Computed values

(010)-oriented anticotunnite Mg2Si surface, d_slab = 10.4 Å | PET-OMat-S (machine-learned potential) | surface energy σ: 0.86 J m⁻²